First-principles data

1. In7Pd4Ba3 [No. 12]: DFT-r2SCAN cell volume per atom 25.3 Å³/atom